First-principles data

N₂O(ad) → N₂(ad) + O(ad) on EtCp/Mo(110) (EtCp precoverage 2.3 × 10¹⁴ cm⁻²), supercell area of 1.75 nm²
functional: rev-vdW-DF2
N-O distance in the transition state (breaking bond): 1.68 Å
magnitude of the transition state's imaginary frequency (rigid slab): 384 cm-1
net Bader charge on the adsorbate in the transition state: -1.72 e
zero-point correction to the forward barrier: -0.03 eV